a-InGaZnO₄ (low density, 4.75 g/cc), O vacancy (charge +1; the missing O was bonded to 1 Ga and 2 Zn; nearest metals Ga at 1.8 Å, Zn at 2.6 Å, Zn at 2.8 Å, In at 3.0 Å and Ga at 3.7 Å) by HSE (remark: not checked against measurements; a learned potential made the glass) => E_q − ½(E_(q−1) + E_(q+1)) (> 0: charge state q never stable) 0.25 eV
amorphous In-Ga-Zn-O (In:Ga:Zn = 1:3:2), O vacancy (charge +1; the missing O was bonded to 2 Ga and 1 Zn; nearest metals Ga at 1.8 Å, Ga at 1.9 Å, Zn at 2.7 Å, Ga at 3.5 Å and Zn at 3.6 Å) by HSE (remark: not checked against measurements; a learned potential made the glass) => E_q − ½(E_(q−1) + E_(q+1)) (> 0: charge state q never stable) 0.62 eV
amorphous Ga2O3, O vacancy (charge +1; the missing O was bonded to 3 Ga; nearest metals Ga at 1.8 Å, Ga at 1.9 Å, Ga at 2.2 Å, Ga at 3.4 Å and Ga at 3.5 Å) by HSE (remark: not checked against measurements; a learned potential made the glass) => E_q − ½(E_(q−1) + E_(q+1)) (> 0: charge state q never stable) 1.35 eV
amorphous Ga-Zn mixed oxide with a molar Ga-to-Zn ratio of 5:1, O vacancy (charge +1; the missing O was bonded to 2 Ga and 2 Zn; nearest metals Ga at 1.8 Å, Zn at 2.0 Å, Zn at 2.2 Å, Ga at 2.3 Å and Ga at 3.2 Å) by HSE (remark: not checked against measurements; a learned potential made the glass) => E_q − ½(E_(q−1) + E_(q+1)) (> 0: charge state q never stable) 0.84 eV